DFT results

crystal & symmetry & functional & result \\
\hline
La4HfAs5 & I4 & r2SCAN+rVV10 & La 5d partial density of states at the Fermi level per eV per La atom 0.33; La 4f partial density of states at the Fermi level per eV per La atom 0.047; Hf 5d partial density of states at the Fermi level per eV per Hf atom 0.34; As 4s partial density of states at the Fermi level per eV per As atom 0.002; As 4p partial density of states at the Fermi level per eV per As atom 0.072 \\
SrGa2Sn4 & Cmmm & r²SCAN & Sr 4d partial density of states at the Fermi level per eV per Sr atom 0.36; Ga 4s partial density of states at the Fermi level per eV per Ga atom 0.044; Ga 4p partial density of states at the Fermi level per eV per Ga atom 0.25; Sn 5s partial density of states at the Fermi level per eV per Sn atom 0.093; Sn 5p partial density of states at the Fermi level per eV per Sn atom 0.33 \\
La8CoRhPt2 & P2/m & r²SCAN & La 5d partial density of states at the Fermi level per eV per La atom 0.77; La 4f partial density of states at the Fermi level per eV per La atom 0.075; Co 3d partial density of states at the Fermi level per eV per Co atom 0.24; Rh 4d partial density of states at the Fermi level per eV per Rh atom 0.12; Pt 5d partial density of states at the Fermi level per eV per Pt atom 0.079 \\
BaAg₂Bi₂ & I4/mmm & r2SCAN+rVV10 & Ba 5d partial density of states at the Fermi level per eV per Ba atom 0.45; Ag 4d partial density of states at the Fermi level per eV per Ag atom 0.056; Bi 6s partial density of states at the Fermi level per eV per Bi atom 0.045; Bi 6p partial density of states at the Fermi level per eV per Bi atom 0.63 \\